DFT results

Compound, Space group, System, Method, Result, expt.
Ti2CdCl4, C2/m, -, PBEsol, mean atomic volume 23.9 Å³ per atom, -
SnSe, I4/m, -, HSE06, cell parameter a 11.87 Å; c-axis length 3.923 Å; ρ_calc 4.749 g/cm^3; average nearest-neighbor distance ⟨dNN⟩ 2.704 Å; shortest Sn nearest-neighbour distance 2.704 Å; longest center-to-vertex distance in the Sn coordination polyhedron 3.273 Å, SnSe (Pnma): density = 6.179 g/cm³
NaInSnTe4, I-4, -, MACE-MPA-0 (machine-learned potential), shear modulus (VRH average) 7.42 GPa; Young's modulus E in the Hill approximation 19.21 GPa; C11 21.84 GPa; C12 8.98 GPa; C13 14.43 GPa; C33 23.17 GPa, -
Ni8CuRhAl10, I4/mmm, "(001) biaxial strain, ε∥ = +4.5%, ε⊥ = 0", r2SCAN, density of states N(E) averaged over approximately EF ± 0.4 eV 0.442 states/eV per atom; energy relative to the unstrained structure 51.13 meV per atom; average in-plane stress (tensile positive) 13.59 GPa, -